Calculated properties

We ran r²SCAN on LiCo2Ge (Fm-3m, no. 225) and found that its ε′(633 nm) is -4.8 and its imaginary permittivity ε″ at 633 nm is 20.
We ran r²SCAN on Ce2UN4 (Pbam, no. 55) and found that its cerium 5d density of states at the Fermi energy per eV per cerium atom is 0.12, its cerium 4f density of states at the Fermi energy per eV per cerium atom is 1.79, its uranium 6d density of states at the Fermi energy per eV per uranium atom is 0.031, its uranium 5f density of states at the Fermi energy per eV per uranium atom is 1.84 and its nitrogen 2p density of states at the Fermi energy per eV per nitrogen atom is 0.022.
When YAuO3 (Pbcm) is calculated with r²SCAN, the Bader volume averaged over Y sites is 12.3 Å³, the Bader volume averaged over Au sites is 17.6 Å³ and the Bader volume averaged over O sites is 12.3 Å³.
We ran r2SCAN+rVV10 on C13H17N3O (aminophenazone) (Cc, no. 9) and found that its mean Bader charge on carbon atoms is 0.26 e, its mean Bader charge on hydrogen atoms is 0.04 e, its mean Bader charge on oxygen atoms is -0.76 e and its mean Bader charge on nitrogen atoms is -1.07 e.
We ran r²SCAN on PbTa2V2O11 (R-3m, no. 166) and found that its density-of-states mass of conduction electrons is 2.4 mₑ, its N_c at room temperature is 9.2e+19 per cm³, its energy distance from the lowest conduction band to the next is 0.00 eV, its m_h is 2.4 mₑ, its density of states effective mass of holes is 3.6 mₑ and its effective density of states at the valence band edge at room temperature is 1.7e+20 per cm³.
We ran r²SCAN on Ta3Fe2 (P4/mmm, no. 123) and found that its atomic volume is 15.2 Å³/atom.
When Tl2ScIO8 (Cmmm, no. 65) is calculated with r2SCAN shifted to the HSE06 gap, the static refractive index n(0) is 2.14, the ion-clamped dielectric constant is 4.60, the real part of the complex refractive index at 589 nm is 2.28, the optical birefringence (λ → ∞) is 0.153, the optical birefringence at 589 nm is 0.197 and the photon energy hν at the 1 per micron onset of direct absorption is 2.30 eV.
When LaMgNi (Pmma, no. 51) is calculated with r²SCAN, the shortest Ni–Ni bond length is 2.60 Å, the d_NN(Mg–Ni) is 2.63 Å and the d_NN(La–Ni) is 2.94 Å.
When Rb2U2O7 (rubidium diuranate) (P2_1/c, no. 14) is calculated with HSE, the calculated direct gap E_g^dir is 3.64 eV, the calculated fundamental gap including spin–orbit effects is 3.14 eV and the calculated direct band gap with SOC is 3.14 eV.
We ran r2SCAN+rVV10 on SnCl2F2 (tin dichloride difluoride) (P-1, no. 2) and found that its hole effective mass along a direction 5° from [110] is 0.84 mₑ and its hole effective mass along a direction 2° from [1−10] is 28 mₑ.
When BaGa2Se4 (Cccm, no. 66) is calculated with r2SCAN+rVV10, the magnitude of C_Q(Ga) is 7.28 MHz and the highest Ga NQR frequency is 3.69 MHz.
We ran r²SCAN on MnAmOTe2 (C2/m, no. 12) and found that its d_NN(Mn–O) is 2.01 Å, its d_NN(Am–O) is 2.37 Å and its d_NN(Mn–Te) is 2.71 Å.
We ran r2SCAN+U on beta-chromium phosphate (Cmcm, no. 63) and found that its C44 is 112 GPa, its C55 is 108 GPa and its C66 is 78.7 GPa.
We ran r²SCAN on ScVNi2Sn2 (Pmn2_1, no. 31) and found that its d_NN(V–Ni) is 2.34 Å, its d_NN(Ni–Sn) is 2.48 Å and its d_NN(Sc–Ni) is 2.61 Å.
When RbReF8 (P4/nmm, no. 129) is calculated with r²SCAN, the d_NN(Re–F) is 1.89 Å and the d_NN(Rb–F) is 2.98 Å.
When K2Cr2GeSe6 (C2/m, no. 12) is calculated with r2SCAN+rVV10, the effective mass of electrons is 1.50 mₑ.
When CoFe2(PO4)3 (R-3c, no. 167) is calculated with r2SCAN+U, the magnetic moment is 0.00 Bohr magnetons per atom.
We ran r²SCAN on Na2AsS3 (C2/m, no. 12) and found that its E_above_hull is 11 meV/atom, its E_coh is 3.16 eV per atom and its density is 2.51 g/cm³.
We ran r2SCAN+rVV10 on ordered Y2SbTe0.5Se0.5 (P2/m, no. 10) and found that its (ρλ)_max (worst transport axis) is 22.2 ×10⁻¹⁶ Ω m².
We ran r²SCAN on Nb3GeC2 (P6_3/mmc, no. 194) and found that its Im ε_inter at ħω = 3 eV is 11 and its Im ε_inter at ħω = 5 eV is 11.
We ran r2SCAN+U on Sr2NbMoO6 (P2_1/c, no. 14) and found that its effective mass of electrons is 0.81 mₑ.
When Sr2MgAsP (Cmc2_1, no. 36) is calculated with r2SCAN+rVV10, the hole effective mass along a is 0.36 mₑ, the m*_h,b is 1.6 mₑ and the hole effective mass along the c axis is 1.8 mₑ.
We ran r²SCAN on Na2WO2F4 (Pbcn, no. 60) and found that its hole effective mass along a is 9.2 mₑ and its hole effective mass along the c axis is 22 mₑ.
When Cs2TeAt6 (Fm-3m, no. 225) is calculated with r2SCAN+rVV10 shifted to the HSE06 gap, the static refractive index n(0) is 2.88, the ion-clamped dielectric constant is 8.32, the real part of the complex refractive index at 589 nm is 3.65, the photon energy hν at the 1 per micron onset of direct absorption is 1.49 eV, the calculated excess of the optical onset over the energy gap is 0.35 eV and the photon energy hν at the 10 per micron onset of direct absorption is 1.67 eV.
When Gd2Sc2Si2C (I4/mmm, no. 139) is calculated with r²SCAN, the electron occupation of the 2p subshell per carbon atom is 3.4 and the occupied C 2p band center relative to the Fermi level is -2.52 eV.
We ran r²SCAN on Gd2RuB6 (Pbam) and found that its logarithmic derivative of the magnetic moment with respect to volume is 0.02 and its inverse volume compressibility is 198 GPa.
We ran r2SCAN+rVV10 shifted to the HSE06 gap on Mn2SnS6 (C2/m, no. 12) and found that its calculated excess of the optical onset over the energy gap is 0.40 eV, its photon energy hν at the 10 per micron onset of direct absorption is 1.69 eV, its absorption coefficient at 589 nm from direct transitions is 35 per μm and its η_max of an ideal 0.5 μm thick solar cell (direct transitions only) is 22.2 %.
When PdO2 (palladium dioxide) (P6_3mc, no. 186) is calculated with r2SCAN+rVV10 shifted to the HSE06 gap, the RI at 589 nm (polarization ⊥ c) is 3.48 and the refractive index n in the crystallographic c direction at λ = 589 nm is 2.71.
We ran r²SCAN on Y5Si2As2 (Cmce, no. 64) and found that its Im ε_inter at ħω = 3 eV is 10 and its Im ε_inter at ħω = 5 eV is 10.
When PuNi2Si2 (I4/mmm, no. 139) is calculated with r²SCAN, the CIELAB lightness L* is 70, the a* coordinate in CIELAB color space is 3, the CIELAB b* is 1 and the colour coordinate C* (CIELAB) is 3.
When Tl2HgBe2Cl6 (P-1, no. 2) is calculated with r2SCAN+rVV10, the electron occupation of the 6s subshell per thallium atom is 1.9, the mean energy of the filled thallium 6s states measured from the valence band edge is -3.52 eV, the electron occupation of the 6p subshell per thallium atom is 0.7, the electron occupation of the 5d subshell per mercury atom is 10, the mean energy of the filled mercury 5d states measured from the valence band edge is -4.24 eV and the electron occupation of the 3p subshell per chlorine atom is 5.4.
When pseudo-hollandite TlCr5Se8 is calculated with r²SCAN, the Pugh's ratio B/G is 1.76, the longitudinal sound velocity is 3.95 km s⁻¹, the transverse speed of sound is 2.25 km s⁻¹, the Debye sound velocity v_D is 2.50 km s⁻¹, the Debye characteristic temperature is 266 K and the minimum lattice thermal conductivity is 0.60 W/(m·K).